Relaxed structures from a DFT study of interstitial O near the interface of amorphous Al2O3 on amorphous SiO2

They can include metastable forms and reference structures, such as a clean host or a free molecule. Learned potentials proposed many of the starting structures, and made any amorphous part.

A periodic cell (Al52O149Si35, charge -2), relaxed in r2SCAN:
236
Lattice="11 0 0 0 11 0 0 0 24.3453" pbc="T T T"
O 2.899 6.314 0.065
Al 2.457 8.244 0.077
Al 5.226 1.017 0.246
Al 2.552 3.053 0.195
Si 7.131 7.35 0.188
O 4.285 8.54 0.284
Si 8.928 5.086 0.43
O 1.174 2.002 0.533
Al 5.985 4.704 0.624
O 4.001 2.21 0.725
O 2.531 10.079 0.7
Al 1.157 0.195 0.806
Al 10.598 2.805 0.956
O 9.374 1.638 1.123
O 6.087 6.475 1.131
O 7.667 4.317 1.18
Al 9.816 7.721 1.167
O 8.055 8.27 1.204
O 2.703 4.167 1.591
O 9.594 6.001 1.629
O 1.891 7.741 1.695
O 5.135 0.124 1.775
Al 4.102 9.683 1.752
Al 2.419 5.994 1.882
O 5.448 4.088 2.166
O 0.008 3.704 2.432
O 10.536 8.513 2.45
Al 3.962 3.222 2.491
O 0.771 10.791 2.481
Al 8.552 1.263 2.563
O 5.619 8.553 2.657
O 7.481 10.871 2.692
Al 5.432 6.779 2.829
Al 1.32 9.059 2.785
Al 7.318 9.142 2.756
Al 7.158 4.105 3.028
Al 10.39 5.301 3.072
O 3.741 6.354 3.089
Al 5.918 0.885 3.245
O 7.134 2.277 3.186
O 3.134 9.714 3.225
O 1.308 5.546 3.38
O 4.426 1.939 3.656
O 9.781 1.615 3.775
Al 1.161 3.504 3.783
O 8.807 4.373 3.764
O 6.397 5.684 3.9
Al 0.157 0.438 4.03
O 1.566 1.806 4.117
O 8.057 8.295 4.054
O 2.924 3.871 4.192
O 9.977 6.511 4.25
Al 10.052 8.352 4.24
O 9.806 10.171 4.341
O 0.959 8.525 4.434
Al 2.866 5.711 4.593
O 5.596 10.772 4.647
Al 3.896 10.225 4.704
Al 3.187 2.178 5.008
Al 9.466 2.603 5.157
O 0.006 3.602 5.244
Al 9.052 5.407 5.321
O 3.214 0.491 5.749
O 4.278 5.63 5.69
Al 6.104 5.977 5.711
O 3.485 8.798 5.675
O 0.553 10.856 5.69
Al 7.79 8.247 5.806
Al 1.765 8.371 5.928
O 8.496 3.756 6.116
O 7.865 6.433 6.079
O 1.933 6.61 6.07
Al 9.711 10.465 6.137
Al 6.468 0.033 6.237
O 5.957 7.739 6.166
O 9.757 8.315 6.197
O 7.892 10.011 6.27
O 9.651 1.38 6.435
O 6.579 1.694 6.582
O 3.441 2.996 6.663
O 10.273 5.601 6.67
Al 1.817 0.132 6.757
O 6.044 4.58 6.93
Al 10.9 4.037 6.967
Al 4.631 8.54 6.953
Al 7.145 3.209 7.086
Al 4.283 4.556 7.17
O 5.475 10.046 7.269
O 1.733 9.452 7.472
Al 9.835 7.042 7.561
O 1.471 4.285 7.674
Al 1.822 5.999 7.735
O 1.342 1.48 7.769
O 10.004 10.612 8.007
Al 10.506 1.343 8.121
Al 2.47 2.872 8.246
O 10.114 3.134 8.302
O 3.514 5.907 8.281
O 0.476 6.986 8.457
O 8.788 8.15 8.557
O 4.012 8.735 8.646
O 8.729 5.714 8.759
O 7.345 3.329 8.912
O 4.217 3.667 8.953
Al 5.672 9.639 9
Al 2.423 9.338 9.097
Al 8.882 9.81 9.06
Al 8.977 4.061 9.305
O 7.263 10.455 9.277
Al 7.782 7.027 9.415
O 6.253 7.95 9.645
O 5.004 0.148 9.735
Al 5.815 3.674 9.78
O 1.94 2.765 9.958
O 2.392 10.838 10.025
O 10.807 1.079 10.086
Al 3.707 5.359 10.079
O 1.775 5.455 10.222
Al 0.68 6.859 10.218
O 5.608 5.308 10.367
O 1.88 8.19 10.384
Al 6.634 0.678 10.487
O 9.492 9.906 10.687
Al 1.523 1.254 10.752
O 8.26 1.262 10.896
O 9.769 4.145 10.869
Si 9.632 0.44 11.092
O 5.895 2.443 11.082
O 7.791 6.728 11.149
O 4.009 6.868 11.136
Al 3.992 10.831 11.131
Al 5.868 6.981 11.2
O 10.35 7.238 11.206
Al 1.544 3.961 11.301
O 3.334 4.147 11.723
Si 2.938 7.967 11.671
O 3.682 9.322 11.921
O 5.81 10.927 11.935
O 3.095 0.995 12.101
Si 9.071 7.058 12.141
O 0.932 2.351 12.179
O 7.575 4.01 12.227
Si 9.165 4.279 12.363
O 10.168 0.596 12.623
Si 6.425 2.979 12.575
O 0.916 4.93 12.652
O 6.034 7.78 12.777
O 2.04 7.367 12.855
O 9.272 5.734 13.049
O 8.615 8.25 13.134
Si 10.753 1.969 13.259
Si 3.708 4.019 13.31
O 9.705 3.164 13.374
O 5.316 3.863 13.361
Si 6.11 0.258 13.485
O 6.865 1.707 13.485
Si 1.65 5.967 13.608
Si 3.259 1.105 13.723
Si 7.115 8.428 13.77
O 3.12 2.685 14.052
O 3.076 5.291 14.103
O 6.929 10.033 14.105
O 4.682 0.503 14.205
O 2.167 0.209 14.503
O 0.112 1.683 14.803
O 0.672 6.401 14.805
O 7.079 7.738 15.238
Si 1.052 0.645 15.591
Si 10.956 6.544 16.222
O 0.259 10.38 16.166
O 10.311 8.018 16.446
O 9.772 5.457 16.46
O 1.763 1.388 16.812
Si 6.859 7.866 16.822
O 5.368 7.331 17.166
O 1.1 6.342 17.333
O 7.085 9.443 17.275
Si 10.677 9.359 17.273
O 8.148 1.221 17.643
O 7.762 6.749 17.575
O 1.721 3.815 17.676
Si 8.807 5.537 17.771
O 3.192 8.389 17.887
O 8.142 4.039 17.961
O 9.428 10.005 18.048
Si 1.842 2.283 18.13
Si 7.943 10.61 18.075
Si 1.845 5.299 18.292
O 3.4 5.761 18.286
Si 4.213 7.179 18.256
O 0.699 9.001 18.458
Si 7.992 2.554 18.636
O 3.274 2.027 18.845
O 9.713 6.058 19.009
Si 2.2 9.02 18.996
O 0.711 1.821 19.212
O 6.513 2.296 19.283
O 2.602 10.541 19.261
O 7.227 10.753 19.529
O 1.091 5.262 19.734
O 4.774 7.35 19.776
Si 3.295 0.822 19.935
O 9.041 2.52 19.888
Si 6.324 0.944 20.19
O 4.798 0.46 20.264
Si 10.65 5.788 20.31
O 2.378 8.108 20.321
Si 0.748 1.466 20.816
Si 3.74 7.555 21.029
O 10.886 0.175 21.216
O 2.334 1.266 21.181
O 9.727 4.771 21.154
Si 9.538 3.198 21.301
O 10.955 6.975 21.314
O 0.033 2.656 21.635
O 6.699 1.24 21.688
O 3.519 6.186 21.836
O 4.362 8.697 21.974
O 9.962 9.083 22.238
O 8.467 2.907 22.465
Si 0.041 7.927 22.622
Si 10.177 10.632 22.603
O 8.745 0.326 22.894
Si 7.689 1.546 22.922
O 1.566 8.339 22.936
O 2.59 4.015 23.117
Si 3.507 5.332 23.224
Si 5.096 9.137 23.328
O 6.508 8.307 23.417
O 5.148 10.711 23.441
O 5.026 4.857 23.578
O 8.049 6.164 23.87
O 0.094 10.733 23.89
O 10.486 7.32 24.001
O 6.739 1.804 24.196
O 10.057 4.122 24.244

A periodic cell (Al52O149Si35, charge -2), relaxed in r2SCAN:
236
Lattice="11 0 0 0 11 0 0 0 24.3453" pbc="T T T"
Al 2.368 8.543 0.033
Al 5.4 1.075 0.118
Al 2.495 2.926 0.077
O 2.864 6.4 0.209
O 0.995 2.017 0.272
Si 7.151 7.529 0.311
O 4.171 8.82 0.301
O 4.082 2.197 0.463
Si 8.883 5.251 0.461
O 2.357 10.419 0.495
Al 5.967 4.919 0.618
Al 0.817 0.287 0.707
Al 10.487 2.894 0.814
O 7.62 4.443 1.145
O 9.438 1.588 1.151
O 6.069 6.642 1.196
Al 9.884 7.825 1.313
O 8.134 8.402 1.306
Al 3.806 10.162 1.53
O 5.193 0.233 1.693
O 2.585 3.688 1.68
O 9.541 6.113 1.696
O 1.881 8.132 1.685
Al 2.38 6.452 1.943
O 5.396 4.148 2.054
Al 4.123 3.011 2.185
O 10.893 3.635 2.358
O 0.608 10.953 2.459
Al 8.489 1.385 2.56
O 10.562 8.606 2.665
O 7.523 10.926 2.824
O 1.186 5.606 2.891
Al 7.469 9.178 2.932
Al 1.281 9.28 2.942
Al 7.111 4.188 3.04
Al 5.448 6.873 2.954
O 5.866 8.54 2.978
O 7.043 2.349 3.078
Al 1.513 3.783 3.114
Al 10.298 5.218 3.069
O 3.707 6.523 3.15
O 3.047 10.037 3.081
Al 5.928 0.905 3.28
O 4.36 1.948 3.562
O 8.749 4.448 3.693
Al 0.256 0.959 3.867
O 9.606 1.593 3.912
O 6.29 5.625 3.911
O 1.517 2.157 3.953
O 2.925 4.081 4.202
O 8.454 8.518 4.186
O 10.195 6.363 4.386
Al 10.275 8.101 4.432
O 1.061 8.667 4.59
Al 3.827 10.386 4.611
Al 3.102 5.74 4.726
O 5.52 10.889 4.71
Al 3.111 2.378 4.927
Al 9.418 2.637 5.347
O 0.124 0.021 5.373
O 3.638 8.867 5.386
O 2.901 0.591 5.503
O 10.703 3.835 5.487
Al 9.187 5.282 5.474
Al 6.22 5.912 5.785
O 1.957 6.514 5.839
O 4.393 5.661 5.886
O 7.93 6.418 5.855
Al 7.896 8.217 5.922
O 8.243 3.72 6.03
Al 2.071 8.315 6.063
O 6.083 7.724 6.154
O 9.901 8.544 6.218
O 7.854 10.074 6.202
Al 9.566 10.627 6.399
Al 6.33 10.969 6.354
Al 1.494 0.248 6.5
O 9.46 1.449 6.621
O 3.453 2.981 6.572
O 6.439 1.611 6.71
Al 4.609 8.371 6.77
O 6.128 4.553 7.039
O 10.08 5.807 6.984
Al 7.108 3.1 7.203
Al 10.976 4.336 7.188
Al 4.419 4.356 7.309
O 1.555 9.672 7.255
O 5.345 9.862 7.407
O 1.206 1.562 7.635
O 1.639 4.397 7.635
Al 2.311 6.156 7.649
O 3.172 7.828 7.593
Al 10.214 7.446 7.697
O 9.971 10.746 8.125
Al 2.471 2.883 8.203
Al 10.439 1.498 8.252
O 0.826 6.81 8.339
O 8.514 8.09 8.305
O 10.108 3.275 8.381
O 3.724 5.531 8.522
O 4.348 3.183 8.841
O 7.293 3.089 9.012
O 8.314 5.478 8.959
Al 1.355 9.392 9.032
O 10.742 8.65 9.104
Al 5.929 9.572 9.059
Al 9.14 9.603 9.225
Al 7.606 6.956 9.293
O 7.436 10.396 9.28
Al 8.857 3.954 9.466
O 6.019 7.854 9.556
O 1.841 2.84 9.906
Al 5.752 3.497 9.868
O 2.087 10.822 9.86
O 5.04 10.881 9.871
O 10.747 1.141 10.138
Al 0.646 6.965 10.124
Al 3.647 5.357 10.315
O 1.75 5.555 10.398
O 1.904 8.238 10.384
Al 6.738 0.581 10.549
O 5.528 5.143 10.536
Al 1.439 1.357 10.746
Al 3.614 10.693 10.821
O 8.285 1.393 10.861
O 9.434 9.969 10.91
O 9.792 4.093 10.972
O 7.729 6.958 11.081
Si 9.581 0.52 11.183
O 5.835 2.253 11.194
O 4.019 6.902 11.2
Al 1.412 4.039 11.32
Al 5.857 6.909 11.291
O 10.346 7.143 11.259
O 3.273 4.105 11.728
Si 2.911 7.992 11.676
O 2.961 0.957 11.877
O 3.636 9.371 11.916
O 6.443 10.605 11.955
Si 9.013 7.102 12.124
O 0.886 2.421 12.187
O 7.555 3.871 12.237
Si 9.111 4.275 12.43
Si 6.412 2.844 12.646
O 10.11 0.72 12.711
O 0.873 4.924 12.77
O 2.082 7.366 12.902
O 6.017 7.623 12.92
O 9.073 5.759 13.036
O 8.579 8.257 13.188
Si 10.75 2.073 13.323
Si 3.696 3.938 13.302
Si 6.218 0.09 13.439
O 5.299 3.771 13.386
Si 3.233 0.996 13.503
O 9.705 3.26 13.523
O 6.862 1.604 13.596
Si 1.688 5.961 13.643
O 4.657 0.356 13.83
O 3.111 2.552 13.938
Si 7.095 8.338 13.883
O 3.094 5.211 14.116
O 2.138 0.124 14.325
O 6.793 9.893 14.357
O 0.222 1.763 14.835
O 0.79 6.427 14.895
O 7.163 7.61 15.35
Si 1.139 0.624 15.495
O 0.265 10.429 16.123
Si 0.061 6.532 16.296
O 9.848 5.476 16.509
O 10.451 8.014 16.538
O 2 1.286 16.686
Si 6.924 7.775 16.922
O 5.46 7.163 17.283
Si 10.755 9.415 17.269
O 1.159 6.229 17.436
O 7.109 9.359 17.394
O 8.188 1.161 17.597
O 1.629 3.65 17.737
O 7.87 6.729 17.724
Si 8.916 5.513 17.836
O 3.168 8.075 17.828
O 8.27 4.001 17.961
Si 1.892 2.099 18.055
O 9.482 9.983 18.069
Si 7.986 10.568 18.099
Si 1.885 5.128 18.339
O 3.47 5.507 18.314
Si 4.244 6.95 18.288
O 0.835 9.185 18.439
Si 8.071 2.505 18.57
O 3.286 1.973 18.879
Si 2.344 8.961 18.883
O 0.762 1.391 19.019
O 3.087 10.379 18.958
O 9.827 5.978 19.104
O 6.568 2.316 19.183
O 7.308 10.8 19.574
Si 3.416 0.672 19.84
O 9.11 2.391 19.837
O 1.194 5.144 19.815
O 4.713 7.212 19.834
Si 6.407 1.028 20.172
O 2.393 8.204 20.317
O 4.899 0.538 20.364
Si 10.748 5.635 20.394
Si 0.777 1.177 20.647
O 2.315 0.804 21.042
Si 3.696 7.572 21.057
O 10.719 0.113 21.217
Si 9.758 2.999 21.21
O 9.797 4.586 21.178
O 0.322 2.57 21.315
O 0.071 6.72 21.514
O 6.804 1.526 21.624
O 3.359 6.279 21.941
O 4.405 8.687 21.989
O 9.944 8.878 22.102
O 8.983 2.494 22.527
Si 10.004 10.425 22.522
Si 0.069 7.848 22.66
O 8.496 10.955 22.782
Si 7.817 1.419 22.863
O 1.566 8.413 22.878
O 2.518 4.117 23.205
Si 3.424 5.435 23.321
Si 5.085 9.241 23.322
O 5.165 10.818 23.312
O 4.969 5.009 23.598
O 6.495 8.475 23.56
O 8.042 6.366 23.92
O 10.807 10.549 23.894
O 10.593 7.449 24.149
O 6.949 1.766 24.171
O 9.958 4.272 24.207

A periodic cell (Al52O149Si35, charge -1, net moment 1 μB), relaxed in r2SCAN:
236
Lattice="11 0 0 0 11 0 0 0 24.3453" pbc="T T T"
O 2.901 6.302 0.09
Al 2.456 8.222 0.087
Al 5.245 1.015 0.249
Al 2.56 3.04 0.199
Si 7.14 7.367 0.191
O 4.282 8.538 0.308
Si 8.933 5.101 0.415
O 1.181 1.989 0.524
Al 5.998 4.723 0.607
O 4.016 2.206 0.744
O 2.523 10.08 0.707
Al 1.146 0.185 0.775
Al 10.612 2.814 0.919
O 9.402 1.639 1.115
O 6.095 6.487 1.129
O 7.675 4.322 1.166
Al 9.832 7.725 1.197
O 8.068 8.273 1.223
O 2.688 4.138 1.623
O 9.582 6.002 1.64
O 1.876 7.735 1.712
Al 4.076 9.709 1.736
O 5.162 0.113 1.786
Al 2.42 5.985 1.893
O 5.454 4.109 2.152
O 0.003 3.68 2.424
Al 8.537 1.294 2.527
Al 3.993 3.202 2.459
O 10.532 8.496 2.515
O 0.748 10.784 2.467
O 5.65 8.537 2.707
O 7.529 10.862 2.742
Al 5.43 6.77 2.826
Al 1.317 9.051 2.807
Al 7.331 9.13 2.757
Al 7.153 4.112 3.013
Al 10.351 5.249 3.059
O 3.738 6.356 3.101
O 7.128 2.28 3.158
O 3.123 9.709 3.223
Al 5.927 0.88 3.256
O 1.305 5.521 3.387
O 4.448 1.949 3.655
Al 1.214 3.589 3.745
O 9.754 1.562 3.791
O 8.804 4.335 3.763
Al 0.286 0.634 3.931
O 6.413 5.69 3.893
O 1.616 1.869 4.033
O 8.158 8.377 4.08
O 2.957 3.896 4.233
O 9.992 6.442 4.266
Al 10.105 8.227 4.306
O 9.85 10.105 4.437
O 0.968 8.527 4.48
Al 2.902 5.708 4.622
Al 3.898 10.201 4.703
O 5.586 10.775 4.656
Al 3.227 2.201 5.007
Al 9.459 2.595 5.161
O 0.017 3.562 5.233
Al 9.057 5.36 5.345
O 0.459 10.92 5.562
O 3.145 0.476 5.689
O 4.308 5.651 5.712
Al 6.123 5.975 5.713
O 3.508 8.768 5.671
Al 7.821 8.24 5.838
Al 1.808 8.31 5.953
O 8.487 3.74 6.112
O 7.879 6.42 6.056
O 1.946 6.566 6.098
Al 6.452 0.039 6.245
O 5.997 7.748 6.17
O 9.753 8.27 6.216
Al 9.649 10.54 6.23
O 7.894 10.032 6.257
O 9.61 1.391 6.474
O 6.57 1.697 6.572
Al 1.741 0.123 6.686
O 3.478 2.968 6.663
O 10.279 5.567 6.683
O 6.06 4.581 6.934
Al 10.94 4.013 6.96
Al 4.654 8.523 6.957
Al 7.144 3.203 7.097
Al 4.301 4.552 7.188
O 5.478 10.04 7.27
O 1.692 9.468 7.417
Al 9.825 7 7.592
O 1.315 1.47 7.716
O 1.51 4.257 7.657
Al 1.834 5.971 7.794
O 10.011 10.617 8.033
Al 10.507 1.365 8.188
Al 2.496 2.841 8.24
O 10.128 3.15 8.307
O 3.539 5.9 8.292
O 0.472 6.983 8.457
O 8.77 8.159 8.549
O 3.984 8.742 8.618
O 8.726 5.733 8.748
O 7.356 3.335 8.913
O 4.232 3.647 8.944
Al 5.664 9.644 9.006
Al 2.4 9.355 9.068
Al 8.883 9.803 9.097
Al 8.982 4.078 9.303
O 7.264 10.455 9.279
Al 7.761 7.038 9.416
O 6.23 7.955 9.636
O 5.001 0.155 9.724
Al 5.822 3.676 9.785
O 1.933 2.751 9.937
O 2.383 10.85 9.995
O 10.807 1.086 10.093
Al 3.712 5.356 10.094
O 1.764 5.457 10.17
Al 0.671 6.869 10.227
O 5.606 5.311 10.366
O 1.872 8.201 10.36
Al 6.631 0.685 10.491
O 9.505 9.912 10.708
Al 1.536 1.256 10.775
O 8.262 1.263 10.892
O 9.773 4.163 10.863
Si 9.632 0.449 11.111
O 5.896 2.442 11.077
O 7.775 6.74 11.144
O 3.997 6.872 11.132
Al 3.99 10.838 11.12
Al 5.856 6.987 11.209
O 10.326 7.254 11.188
Al 1.526 3.968 11.274
O 3.321 4.159 11.691
Si 2.927 7.979 11.655
O 3.678 9.329 11.898
O 5.8 10.935 11.929
O 3.066 0.992 12.083
Si 9.056 7.075 12.139
O 0.925 2.374 12.171
O 7.576 4.011 12.209
Si 9.163 4.294 12.359
O 10.175 0.614 12.633
Si 6.422 2.987 12.572
O 0.903 4.963 12.605
O 2.014 7.386 12.83
O 6.02 7.787 12.78
O 9.26 5.749 13.041
O 8.597 8.266 13.128
Si 10.756 1.992 13.268
O 5.306 3.881 13.333
Si 3.698 4.034 13.284
O 9.704 3.184 13.371
Si 6.096 0.266 13.483
O 6.854 1.715 13.482
Si 1.633 5.983 13.587
Si 3.239 1.115 13.711
Si 7.099 8.436 13.777
O 3.108 2.699 14.017
O 3.062 5.306 14.067
O 6.91 10.041 14.104
O 4.662 0.516 14.186
O 2.146 0.223 14.487
O 0.116 1.712 14.81
O 0.658 6.398 14.79
O 7.071 7.745 15.241
Si 1.044 0.655 15.594
Si 10.955 6.545 16.217
O 0.242 10.392 16.16
O 10.315 8.021 16.436
O 9.773 5.458 16.464
O 1.772 1.382 16.813
Si 6.857 7.867 16.83
O 5.37 7.327 17.176
O 1.107 6.339 17.319
O 7.078 9.444 17.282
Si 10.672 9.362 17.267
O 8.14 1.22 17.644
O 7.766 6.752 17.576
O 1.717 3.81 17.672
Si 8.809 5.54 17.776
O 3.191 8.383 17.895
O 8.149 4.039 17.973
O 9.424 10.003 18.049
Si 1.844 2.281 18.131
Si 7.939 10.61 18.08
Si 1.845 5.296 18.283
O 3.4 5.755 18.287
Si 4.21 7.172 18.261
O 0.698 9.004 18.449
Si 7.988 2.551 18.637
O 3.274 2.03 18.851
O 9.715 6.065 19.016
Si 2.196 9.022 18.994
O 0.71 1.817 19.212
O 6.511 2.298 19.29
O 2.6 10.543 19.257
O 7.232 10.756 19.54
O 1.093 5.263 19.728
O 4.762 7.342 19.788
Si 3.295 0.82 19.934
O 9.036 2.499 19.893
Si 6.321 0.944 20.192
O 4.796 0.453 20.268
Si 10.652 5.778 20.31
O 2.366 8.12 20.33
Si 0.749 1.452 20.812
Si 3.723 7.554 21.031
O 9.73 4.754 21.148
O 10.892 0.154 21.211
O 2.333 1.257 21.185
Si 9.538 3.183 21.296
O 10.963 6.941 21.345
O 0.029 2.632 21.644
O 6.68 1.244 21.698
O 3.491 6.189 21.849
O 4.353 8.681 21.995
O 9.958 9.06 22.237
O 8.474 2.898 22.475
Si 0.042 7.913 22.631
Si 10.17 10.613 22.584
O 8.74 0.309 22.88
Si 7.692 1.536 22.912
O 1.565 8.329 22.954
O 2.587 4.012 23.136
Si 3.5 5.332 23.226
Si 5.085 9.138 23.338
O 6.514 8.339 23.44
O 5.115 10.712 23.457
O 5.021 4.86 23.575
O 8.052 6.182 23.866
O 0.072 10.71 23.888
O 10.493 7.329 24.03
O 6.766 1.779 24.213
O 10.071 4.144 24.236

A periodic cell (Al52O149Si35, charge -1, net moment 1 μB), relaxed in r2SCAN:
236
Lattice="11 0 0 0 11 0 0 0 24.3453" pbc="T T T"
Al 2.341 8.566 0.018
Al 5.375 1.099 0.114
Al 2.462 2.963 0.096
O 2.854 6.422 0.226
O 0.966 2.051 0.278
Si 7.094 7.546 0.285
O 4.14 8.845 0.305
O 4.062 2.234 0.455
Si 8.841 5.274 0.455
O 2.327 10.443 0.506
Al 5.937 4.947 0.614
Al 0.786 0.318 0.675
Al 10.454 2.92 0.817
O 9.418 1.609 1.173
O 7.584 4.467 1.158
O 6.019 6.672 1.195
Al 9.83 7.854 1.26
O 8.075 8.432 1.271
Al 3.776 10.181 1.539
O 5.141 0.282 1.712
O 2.57 3.703 1.722
O 9.488 6.148 1.691
O 1.823 8.153 1.66
Al 2.338 6.482 1.944
O 5.36 4.198 2.064
Al 4.123 3.017 2.153
O 10.858 3.661 2.371
O 0.572 10.992 2.43
Al 8.445 1.421 2.564
O 10.486 8.652 2.614
O 7.478 10.96 2.827
O 1.141 5.643 2.896
Al 5.387 6.901 2.946
Al 7.41 9.212 2.877
Al 1.219 9.323 2.873
Al 7.069 4.227 3.041
O 5.808 8.571 2.982
O 7.004 2.387 3.084
Al 1.478 3.819 3.14
Al 10.252 5.248 3.05
O 3.016 10.026 3.098
O 3.64 6.575 3.188
Al 5.89 0.944 3.297
O 4.346 2.03 3.587
O 8.7 4.502 3.712
Al 0.215 1.012 3.819
O 9.555 1.623 3.929
O 6.239 5.672 3.925
O 1.501 2.178 3.952
O 8.387 8.53 4.139
O 2.806 4.16 4.315
O 10.165 6.383 4.384
Al 10.202 8.117 4.363
O 0.992 8.668 4.499
Al 3.806 10.377 4.625
O 5.488 10.898 4.718
Al 3.027 5.824 4.777
Al 3.096 2.436 4.939
O 0.09 0.053 5.317
Al 9.409 2.611 5.402
O 2.914 0.642 5.482
O 10.703 3.802 5.506
Al 9.148 5.296 5.463
O 3.606 8.863 5.464
Al 6.17 5.955 5.785
Al 7.804 8.24 5.836
O 4.339 5.769 5.914
O 7.894 6.451 5.866
Al 1.957 8.435 5.947
O 1.945 6.653 5.999
O 8.256 3.726 6.071
O 6.022 7.753 6.236
O 9.853 8.561 6.177
O 7.815 10.063 6.207
Al 1.469 0.336 6.421
Al 9.557 10.582 6.356
Al 6.293 10.976 6.362
O 3.448 3.023 6.62
O 9.435 1.399 6.67
O 6.411 1.621 6.696
Al 4.529 8.393 6.897
O 6.08 4.556 6.981
O 10.109 5.826 6.951
O 1.561 9.755 7.091
Al 7.065 3.116 7.189
Al 10.956 4.326 7.189
Al 4.377 4.456 7.317
O 5.321 9.888 7.459
O 1.188 1.613 7.592
O 1.613 4.47 7.692
Al 10.189 7.455 7.654
Al 2.217 6.235 7.79
O 3.054 8.071 7.922
O 9.988 10.69 8.094
Al 2.45 2.914 8.195
Al 10.465 1.482 8.265
O 10.113 3.255 8.386
O 3.749 5.697 8.485
O 0.681 6.838 8.55
O 8.661 8.046 8.474
O 10.954 8.916 8.81
Al 1.784 9.204 8.847
O 4.303 3.372 8.935
O 8.261 5.425 8.891
O 7.272 3.05 8.993
Al 5.987 9.581 9.084
Al 9.149 9.606 9.249
Al 7.637 6.91 9.335
O 7.498 10.401 9.261
Al 8.841 3.929 9.45
O 6.077 7.863 9.575
O 2.272 10.721 9.758
O 1.9 2.747 9.893
Al 5.79 3.488 9.901
O 5.15 10.909 9.919
O 10.835 1.052 10.105
Al 3.754 5.276 10.266
O 1.861 5.416 10.348
Al 0.745 6.78 10.336
O 5.611 5.14 10.533
O 1.904 8.149 10.456
Al 6.823 0.596 10.559
Al 1.525 1.238 10.698
O 8.395 1.388 10.798
Al 3.711 10.642 10.825
O 9.779 4.11 10.937
O 9.511 9.925 10.904
O 7.749 6.882 11.114
Si 9.66 0.482 11.172
O 5.914 2.251 11.226
O 4.057 6.823 11.211
O 10.324 7.205 11.188
Al 1.549 3.92 11.327
Al 5.887 6.884 11.326
O 3.372 4.027 11.737
Si 2.974 7.933 11.699
O 2.969 0.858 11.872
O 3.747 9.295 11.882
O 6.615 10.595 11.962
Si 9.036 7.09 12.136
O 0.95 2.357 12.152
O 7.605 3.877 12.301
Si 9.171 4.266 12.425
O 10.164 0.684 12.698
Si 6.474 2.833 12.697
O 0.941 4.917 12.681
O 2.141 7.316 12.93
O 6.042 7.61 12.938
O 9.194 5.752 13.032
O 8.599 8.236 13.195
Si 10.821 2.035 13.303
Si 3.756 3.88 13.323
Si 6.305 0.066 13.437
O 5.356 3.745 13.439
Si 3.278 0.928 13.499
O 9.796 3.24 13.487
O 6.931 1.584 13.624
O 4.724 0.312 13.748
Si 1.727 5.901 13.651
O 3.164 2.485 13.923
Si 7.12 8.314 13.911
O 3.113 5.135 14.129
O 2.21 0.062 14.351
O 6.833 9.871 14.377
O 0.303 1.731 14.805
O 0.787 6.332 14.876
O 7.181 7.581 15.367
Si 1.188 0.584 15.5
O 0.279 10.406 16.099
Si 0.063 6.491 16.283
O 9.837 5.452 16.5
O 10.474 7.986 16.488
O 2.026 1.255 16.697
Si 6.926 7.755 16.941
Si 10.756 9.385 17.236
O 5.462 7.141 17.291
O 1.162 6.198 17.422
O 7.095 9.341 17.404
O 8.191 1.14 17.598
O 1.643 3.627 17.73
O 7.875 6.712 17.738
Si 8.912 5.486 17.833
O 3.166 8.058 17.82
O 8.26 3.978 17.953
O 9.476 9.95 18.026
Si 1.903 2.079 18.062
Si 7.987 10.548 18.098
Si 1.891 5.106 18.337
O 3.473 5.494 18.32
Si 4.241 6.938 18.294
O 0.826 9.161 18.413
Si 8.064 2.485 18.57
O 3.29 1.955 18.897
Si 2.332 8.945 18.866
O 3.074 10.363 18.949
O 0.762 1.378 19.016
O 9.834 5.94 19.094
O 6.56 2.289 19.177
O 7.322 10.783 19.581
Si 3.414 0.644 19.846
O 9.101 2.383 19.841
O 1.2 5.123 19.813
O 4.698 7.216 19.843
Si 6.403 1.004 20.169
O 2.363 8.192 20.303
O 4.9 0.496 20.362
Si 10.752 5.615 20.386
Si 0.771 1.157 20.642
O 2.306 0.772 21.044
Si 3.668 7.581 21.051
O 10.699 0.098 21.201
Si 9.756 2.986 21.212
O 9.809 4.573 21.189
O 0.317 2.546 21.32
O 0.063 6.723 21.488
O 6.785 1.523 21.622
O 3.334 6.299 21.952
O 4.343 8.718 21.985
O 9.908 8.873 22.095
O 8.975 2.488 22.532
Si 9.977 10.422 22.504
Si 0.038 7.842 22.636
O 8.471 10.951 22.782
Si 7.799 1.42 22.858
O 1.526 8.423 22.876
O 2.472 4.153 23.23
Si 3.398 5.458 23.327
Si 5.039 9.264 23.309
O 5.124 10.839 23.321
O 6.443 8.484 23.529
O 4.939 5.017 23.599
O 7.982 6.372 23.912
O 10.781 10.556 23.88
O 10.546 7.425 24.119
O 6.934 1.768 24.173
O 9.919 4.293 24.215
